DFT results

orthorhombic Hf₂ZrScNb₄ (Cmm2), Cmm2 atomic arrangement with 0% mixed pairs; TM; DOS within ~0.4 eV of E_F 1.480 states/eV per atom
orthorhombic SnPtS₂Te₂ (Imm2), +1% uniaxial deformation along [010]; PBEsol; DOS within ~0.4 eV of E_F 0.291 states/eV per atom; strain-induced change in total energy 0.288 meV/atom; longitudinal stress in uniaxial tension (+) or compression (−) 0.386 GPa